Calculated properties

Calculations on In_3 on clean MgO(100) (unreacted with the surface) with r2SCAN+rVV10 (remark: this method missed its lab check) yield an energy of the heaped or upright form less the flat-lying form of 0.34 eV.
With rev-vdW-DF2, we obtain for the reaction MoCl5* + H* → MoCl4* + HCl* on Si-terminated Mo5Si3(110) (remark: this method puts whole depositions too far uphill; a bond is so stretched that an adsorbate may be little more than its pieces) a Δ_rE for separately adsorbed species of 0.78 eV.